Computed values

Within PBEsol on r2SCAN+rVV10 geometries, a free-standing (100) film of 6 cation layers cut from β (C2/m) Ga2O3 (indexed on a 12.2 × 3.0 × 5.8 Å cell, bare) (remark: not checked against measurements) is found to have a surface energy (mean of both faces) of 0.59 J/m2, an energy relative to the bulk β (C2/m) phase of 108.5 meV per cation and a magnitude of the difference between its faces' vacuum levels of 0.00 eV. an m-ZrO2 (111) slab in vacuum (P21/c, 3 cation layers) (pristine surfaces, 2D lattice optimized, areas of the initial as-cut cell) was studied in r2SCAN on r2SCAN+rVV10 geometries (remark: not checked against measurements), where its surface energy (mean of both faces) equals 1.24 J/m2, its energy relative to the bulk monoclinic (P21/c) phase equals 636.6 meV per cation and its magnitude of the difference between its faces' vacuum levels equals 0.00 eV. Within PBEsol on r2SCAN+rVV10 geometries, an m-Hf0.5Zr0.5O2 (111) slab in vacuum (P21/c, 3 cation layers) (Hf and Zr ordered in alternating planes, 4 × (O → 2 F) per face per 49 Å² surface cell) (remark: not checked against measurements) is found to have a surface energy (mean of both faces, relative to the crystal and free HF and H2O at 0 K) of -0.71 J/m2, an energy relative to the bulk monoclinic (P21/c) phase and free HF and H2O at 0 K of -364.5 meV per cation, an energy change from the bare film (per O replaced by 2 F, taking up HF and giving off H2O, negative if favorable) of -1.558 eV and a magnitude of the difference between its faces' vacuum levels of 0.03 eV. Within PBEsol on r2SCAN+rVV10 geometries, a t-HfO2 (101) slab in vacuum (P42/nmc, 5 cation layers) (5 adsorbed H2O per face per 45 Å² surface unit cell, indices based on a 3.6 × 3.6 × 5.2 Å unit cell) (remark: the same calculation in r2SCAN+rVV10 missed its lab check; it may have no barrier to the lower form; only metastable) is found to have a surface energy (mean of both faces, relative to the crystal and free H2O at 0 K) of -0.67 J/m2 and an energy change from the bare film (per H2O taken up, negative if favorable) of -1.064 eV. Within one-shot HSE06 on r2SCAN+rVV10 orbitals and geometries, a free-standing (100)-oriented anatase TiO2 film (I41/amd, 8 cation layers thick) (under +2% biaxial strain, clean surfaces) (remark: not checked against measurements) is found to have a surface energy (mean of both faces, relative to the equally strained crystal) of 0.73 J/m2. Within optB88-vdW//rev-vdW-DF2, the (10-10) surface of WAl5 (space group P6322) (outer planes as cut: Al3W/Al4/Al3W/Al2 at depths of 0.0/1.4/2.9/4.2 Å) (remark: not checked against measurements) is found to have a surface energy of 1.98 J/m2.